## Ag4Au2TaNbS8 [P-4m2]
GGA-PBEsol results
bulk elastic modulus: 33 GPa

## D1a Ni₄W
r2SCAN+rVV10 results
ΔH_f: -0.07 eV per atom

## tetragonal ScZn₂Al [#123]
r²SCAN results
electron-phonon resistivity at 300 K: 14.3 micro-ohm cm

## orthorhombic Ga₂Al₂In₃P₇ [#44]
PET-OMat-S (machine-learned potential) results
atomic volume: 23.1 Å^3/atom

## monoclinic CsKWO₂F₄ [#8], +1.5% biaxial strain in the (001) plane
HSE results
calculated min. direct gap: 4.695 eV

## hexagonal Sn₂Se [#194]
GGA-PBEsol results
ΔH_f: -0.16 eV per atom

## tetragonal W₂Rh₃Zn [#123]
GGA-PBEsol results
bulk elastic modulus: 266 GPa

## tetragonal LaAgZnGa₂ [#119]
GGA-PBEsol results
elastic stiffness coefficient c33: 129.4 GPa
elastic stiffness coefficient c44: 53.40 GPa
polarization-averaged intraband plasma energy: 5.342 eV
in-plane Drude plasma frequency: 5.005 eV
Drude plasma frequency for light polarized along c: 5.959 eV
⟨ρλ⟩ (orientational average): 13.94 10⁻¹⁶ Ω m²

## BN [F-43m], +1% uniaxial strain along [001]
LDA results
strain energy: 1.352 meV/atom
uniaxial normal stress (compression negative): 7.556 GPa

## trigonal SrNiSO₆ [#149]
HISS+SOC results
remark: doubtful
reciprocal of the direction-averaged inverse hole effective mass: 2.919 mₑ

## tetragonal TiCo₂Pt [#123], -1.5% biaxial strain in the (001) plane
r2SCAN+rVV10 results
remark: doubtful
atomic volume: 12.6 Å^3/atom

## Sr4SiGeO8 [F222], +0.75% shear strain between [100] and [001]
HSE results
calculated min. direct gap: 5.483 eV
strain energy: 0.087 meV/atom
τ: 0.237 GPa

## Ag3Al5 [Amm2]
EAM (force field) results
remark: doubtful: it relaxed to a cell whose proportions differ from the given one's by over 8%
shear modulus (VRH average): 28.84 GPa
polycrystalline Young's modulus (Hill): 79.10 GPa
Voigt-Reuss-Hill Poisson ratio ν_VRH: 0.371
longitudinal wave speed c_L in a polycrystal: 4.967 km s⁻¹
v_t (polycrystal): 2.247 km s⁻¹
Debye characteristic temperature from elastic data: 295.4 K

## orthorhombic OsPt₅ [#65]
r2SCAN+rVV10 results
atomic volume: 14.9 Å^3/atom

## SrSnO3 [Imma], +2.25% shear strain between [010] and [100]
r2SCAN+D3(BJ) results
static k value: 17.2
measured: unstrained SrSnO3 (Pnma): static permittivity = 12 (ceramic)

## trigonal HgBe₃S₂Te₂ [#156]
GGA-PBEsol results
remark: without LO-TO splitting
ω_max(Γ): 674 cm^-1

## Si4GeSn3 [Cmm2]
PET-MAD-S 1.6 (machine-learned potential) results
remark: without LO-TO splitting
ω_max(Γ): 436 cm^-1

## tetragonal lithia [#136], started as P42/mnm
HSE06+BSE results
E_B of the lowest-lying direct exciton: 0.703 eV
excitation energy of the lowest-lying bright excitonic state: 4.402 eV
n at 589 nm including e–h interaction: 1.899
measured: Li2O (antifluorite (C1), Fm-3m): refractive index = 1.644 (at 589 nm)

## tetragonal ordered Sn₀.₁₂₅Si₀.₈₇₅ [#115], +1% biaxial strain in the (001) plane
HSE12s results
calculated min. direct gap: 0.829 eV

## SrCd4Se2S3 [Immm]
GGA-PBEsol results
Debye characteristic temperature from elastic data: 272.6 K

## tetragonal Ti₃Pt₂Si [#123]
PET-OMat-S (machine-learned potential) results
ΔH_f: -0.79 eV per atom

## trigonal ordered Cd₁.₅Hg₀.₅MnTe₃ [#156]
CAM-B3LYP results
remark: not the ground state
maximum local spin moment: 4.672 μB

## rhombohedral Ba₂CuO₂I [#166]
GW (G0W0@r2SCAN) results
calculated min. direct gap: 3.409 eV

## tetragonal Ti₂CO [#141]
GGA-PBEsol results
electron-phonon resistivity at 300 K: 18.3 micro-ohm cm